DFT results

Ta6MoPt [I4/mmm], (001) surface, ending in half a plane of MoPt over 2 Ta | r²SCAN | γ$_{surf}$ 2.89 J/m2
VGa(101) slab [#123], top layer VGa, then VGa | r²SCAN | γ$_{surf}$ 1.29 J/m2
Cu4O3 [I41/amd], (112) surface, ending in half a plane of Cu2O2 over Cu2O | r²SCAN | γ$_{surf}$ 1.08 J/m2
HfZr$_{3}$N$_{4}$(01-18) slab [#166], top layer HfZr$_{3}$N$_{4}$, then HfZr$_{3}$N$_{4}$ | r²SCAN | γ$_{surf}$ 1.59 J/m2
Cs4Zn3F10 [Cmce], (111) surface, ending in CsF2 over CsF | r²SCAN | γ$_{surf}$ 0.33 J/m2
CsTbSiS$_{4}$(011) slab [#19], top layer S (out of 3 S), then half a plane of Tb, S, Si, 2 S (out of 3 S) and Cs | r2SCAN+rVV10 | γ$_{surf}$ 0.39 J/m2
YAu$_{3}$(001) slab [#59], top layer 2 Au, then YAu | r²SCAN | γ$_{surf}$ 0.99 J/m2
NaAl5Ti2O12 [Pbam], (100) surface, ending in O over Ti, Al and 2 O | r²SCAN | γ$_{surf}$ 1.94 J/m2